Calculated properties

a-SiO$_{2}$/a-InGaZnO$_{4}$ interface with a nearby oxygen vacancy, 0.1 Å from interface 2 in a-SiO$_{2}$, coordinated by 2 In and 1 Si by r2SCAN meta-GGA (remark: one site in one model; one charge is only metastable; a nearby site is lower; a lower state of another sort isn't counted; the same calculation in HSE06 missed its lab check) -> E$_{t}$ − E$_{v}$ (+2/+1), a-InGaZnO$_{4}$ 1.54 eV
V_O + 2 H near the a-Al$_{2}$O$_{3}$/a-InGaZnO$_{4}$ interface, 1.4 Å from interface 2 on the amorphous Al$_{2}$O$_{3}$ side by HSE06 hybrid DFT (remark: one site in one model; one charge is only metastable; this method missed its lab check) -> E$_{t}$ − E$_{v}$ (+2/0), a-InGaZnO$_{4}$ 3.87 eV